First-principles data

SnGe$_2$ (110) [Imma] (9.9 Å layer with hydrogen surface passivation) was studied in DFT (LDA), where its calculated smallest direct gap equals 0.966 eV.